[r2SCAN on r2SCAN+rVV10 geometries] β-Si3N4(0001) (6.0 NH2/nm², 6.0 NH/nm²), W atom (in F5W; bonded to 5 F, and to N of the surface) of the adsorbed product of the step N-H* + WF6 → N-WF5* + HF, coverage 0.67 per nm² (remark: the product may have lower forms; less sure, as electrons probably drifted into a level that the hole pulls down): Bader charge of W with the core hole (hole charge included) = 2.99 e, Bader electrons gained by the adsorbate upon core-hole creation (overestimates the charge transfer) = 0.62
[DD-RSH-CAM] C-type Y2O3, S atom occupying an O lattice site (remark: this charge state isn't settled): d_min(S–Y), q = -1 = 2.49 Å, magnitude of the S displacement from its lattice site for defect charge -1 = 0.39 Å, d_min(S–Y), q = -2 = 2.51 Å, magnitude of the S displacement from its lattice site for defect charge -2 = 0.38 Å
[scalar-relativistic CCSD(T)] isolated neutral Ti–Ag atom pair, lowest electronic state found, head-on collision, by centre-of-mass energy (remark: not checked against measurements): minimum internuclear distance at a collision energy of 1 eV = 1.989 Å, minimum internuclear distance at a collision energy of 3 eV = 1.836 Å, minimum internuclear distance at a collision energy of 10 eV = 1.581 Å, minimum internuclear distance at a collision energy of 30 eV = 1.329 Å, minimum internuclear distance at a collision energy of 100 eV = 1.052 Å, minimum internuclear distance at a collision energy of 300 eV = 0.817 Å
[r2SCAN+rVV10] SiH3(NMe2) adsorbed on hydroxylated monoclinic HfO2(-111), with 2.3 terminal OH, 2.3 bridging OH and 2.3 H2O per nm², coverage 0.76 per nm², intact: net charge of the adsorbed species by Bader partitioning = 0.24 e, shift in the local vacuum level above the surface upon adsorption = -0.01 eV
[DFT-r2SCAN] In-Ga-Zn oxide (amorphous, 1:1:2 metal atomic ratio), O atom (bonded to 2 In and 1 Zn; 3.98 Å from the defect) at interstitial H (charge -1; as H on metal; nearest metals Zn at 1.8 Å, In at 1.9 Å, Zn at 2.9 Å, Ga at 3.0 Å and Zn at 3.2 Å) (remark: not checked against measurements; a learned potential made the glass; usually not the lowest form at this charge; without the cell's charged background, about 0.2 eV higher per unit of positive charge; with the core hole its sign may differ): initial-state O 1s binding energy relative to the average for oxygen in the defect-free film = -0.14 eV, ΔE_B(O 1s, initial state) with respect to the same site in the defect-free cell = -0.13 eV
[HISS + one-dimensional multiphonon theory with HSE06 coupling] diamond cubic Si in Fd-3m, S-H pair (S_{Si}–H_{i}), net spin 0 μB at charge +1 and 1 μB at charge 0 (remark: depends on the cell's size; from an extrapolated curve; near or past the s-wave limit, so it only shows fast capture; such values missed their lab check badly, and real capture can be far faster): electron capture cross section by direct multiphonon emission at 300 K for the defect in charge state +1 = 1.7e-13 cm²
[r2SCAN + Landauer transport] Σ25 (430)[001] symmetric tilt grain boundary in CsCl-type RuAl (remark: this method missed its lab check on pure metals' clean boundaries; may depend on the cell's size): AR_↑ = 1.75 fΩ m², AR_↓ = 1.65 fΩ m²
[CCSD(T)//ωB97X-D3(BJ)] dissociative electron attachment to gas-phase HfH yielding H⁻ and Hf (remark: not checked against measurements; an atom's spin-orbit lowering may be too small): reaction threshold energy from thermochemistry at 0 K = 2.08 eV